Simulation summary

ordered Sn0.2Si0.8C [R3m, No. 160] by DFT-PBE → harmonic mean of the directional hole effective masses 0.613 m_e
Cs2LiBiBr6 [Fm-3m, No. 225] by DFT-PBEsol → harmonic mean of the directional hole effective masses 1.428 m_e
SnO2, 2D sheet, ΔL/L_0 = +2% along the in-plane direction orthogonal to a shortest lattice vector, other dimensions clamped by DFT-PBE (remark: doubtful) → harmonic mean of the directional hole effective masses 3.594 m_e
Sn2GeSi3N8 [Pm] by DFT (LDA) (remark: doubtful) → harmonic mean of the directional hole effective masses 2.161 m_e
In2Ga4ScAlSe12 [P1] by RPBE → harmonic mean of the directional hole effective masses 0.819 m_e
AuInO3 [C2/c, No. 15], (010) biaxial strain, ε_∥ = -3%, ε_⊥ = 0 by DFT-PBE (remark: doubtful) → harmonic mean of the directional hole effective masses 1.583 m_e
ordered Ge0.75Si0.25O2 [Cmmm, No. 65] by DFT-PBE → harmonic mean of the directional hole effective masses 1.342 m_e
Sc2YAlO6 [P-6m2, No. 187] by SCAN (remark: doubtful) → harmonic mean of the directional hole effective masses 2.951 m_e
ordered Mg0.25Zn0.75O [I-42m, No. 121] by DFT (r2SCAN) → harmonic mean of the directional hole effective masses 0.752 m_e
eskolaite (Cr2O3) by BLYP (remark: doubtful) → harmonic mean of the directional hole effective masses 3.191 m_e
SnSi5C6 [P3m1, No. 156], biaxially strained by -2.4% in the (0001) plane by DFT-PBE → harmonic mean of the directional hole effective masses 0.615 m_e, strain-induced change in total energy 22.10 meV/atom, average in-plane normal stress (+ tensile, − compressive) -13.38 GPa
B5NP4 [Cm, No. 8], -1% [010] uniaxial strain by GFN1-xTB (tight binding) → harmonic mean of the directional hole effective masses 0.284 m_e, strain-induced change in total energy 1.128 meV/atom, uniaxial stress σ (positive in tension) -3.484 GPa